Crystal	Symmetry	Case	Theory	Remark	Result
GeK₄P₄Si	I222	-	PBEsol	-	static dielectric constant ε0 10.8
InGa4As5	R3m	-	PBEsol	-	average volume per atom 23.7 Å³/atom
copper aluminum thallium selenide (Cu₂AlTlSe₄)	I4̄	-	PBEsol	-	E_f -0.39 eV per atom
potassium tin lead fluoride (K₂SnPbF₆)	Pm	-	r2SCAN	doubtful: the cell and its end members may not have kept one structure	energy relative to the composition-weighted average of KSnF₃ and KPbF₃ in their P21/m forms 1.068 meV atom⁻¹
scandium titanium phosphide (ScTiP₂)	R3̄m	at 15 GPa	BEEF-vdW	-	average volume per atom 15.2 Å³/atom
YSF	Pnma	-3% biaxial strain in the (001) plane	r2SCAN	without LO-TO splitting	top zone-centre optical mode 479 cm⁻¹
FK₂O₃Sb	I4mm	-	HSE06	-	density 4.198 g cm⁻³; average nearest-neighbor distance ⟨dNN⟩ 2.185 angstrom; unit-cell parameter a 3.928 angstrom; lattice parameter c 13.69 angstrom; avg. NN distance at the Sb site (6 neighbors) 1.982 angstrom
AlSb (aluminum antimonide)	P6₃/mmc	-1% biaxial strain in the (0001) plane	r2SCAN	-	electronic DOS in a window of about ±0.2 eV centered on the Fermi energy 0.323 states/eV per atom; mean Fermi speed 7.866 10⁵ m/s; average in-plane stress (σxx + σyy)/2 (tensile > 0) -0.920 GPa
CsGeRbS₄Th	P2/m	-	r²SCAN+SOC	-	E_f -1.48 eV per atom
AlAs₂Ga₃P₂	R3m	+3% biaxial strain in the (11-20) plane, other dimensions held	r²SCAN+D3(BJ)-ATM	-	strain energy per atom 22.85 meV atom⁻¹; average in-plane stress (σxx + σyy)/2 (tensile > 0) 5.367 GPa
Au₂AgZn intermetallic	Fm3̄m	at 16 GPa	HISS	-	lowest zone-centre optic mode frequency (negative when imaginary) 114.2 cm⁻¹
TiIrRuAl₆ intermetallic	P4mm	-	PET-OMat-S (machine-learned potential)	-	Hill-averaged shear modulus GH 47.37 GPa; Young's modulus E in the Hill approximation 123.4 GPa; elastic constant C11 200.8 GPa; elastic constant C12 -1.53 GPa; elastic constant C13 95.36 GPa; elastic constant C33 196.0 GPa